Computed values

At the r2SCAN+rVV10 with HSE06 band edges level, Ga2AsP(001) (P-4m2) [zincblende (100)] on a copper(I) chloride (100) (F-43m) substrate, lattice match 2 (remark: not checked against measurements) shows a valence band offset ΔEv (positive if lower in the substrate) of 0.15 eV and a conduction band offset ΔEc (positive if lower in the substrate) of -0.45 eV.
According to r2SCAN+rVV10 with HSE06 band edges, Cmcm BaPd(010) on F-43m CdTe(110) (remark: this method failed a lab check: a barrier's change between two metals on one substrate) has an n-SBH of 0.23 eV and a p-SBH of 1.06 eV.
At the r2SCAN+rVV10 level, Cu3Au(111) on TeO2(101) (paratellurite structure) shows an interface distance d_int of 2.21 Å.
According to r2SCAN+rVV10 with HSE06 band edges, an iron rhodium (110) (Pm-3m) contact on MgBe2N2(10-11) (P-3m1) (remark: this method failed a lab check: a barrier's change between two metals on one substrate) has an n-SBH of 3.60 eV and a p-SBH of 1.83 eV.
At the r2SCAN+rVV10 level, the vanadium nitride (100) (Fm-3m)/indium antimonide (100) (F-43m) interface (remark: this method failed a lab check: work of separation) shows an interface separation energy of 0.78 J m-2.
At the r2SCAN with hybrid band edges level, amorphous Ti0.5Y0.5O1.27N0.32 on 4H-SiC (remark: a learned potential made the glass) shows a hole barrier height of 1.49 eV.
At the r2SCAN+rVV10 level, Pnma LaInO3(110) on P63/mmc MoSe2(0001) shows an interface separation energy of 0.36 J m-2, a shortest interatomic distance across the interface of 3.17 Å and an interface dipole of -0.30 eV.
According to r2SCAN+rVV10, the niobium monoxide (100) (Pm-3m)/rubidium oxide (100) (Fm-3m) interface (remark: this method failed a lab check: work of separation) has an interface separation energy of 0.31 J m-2.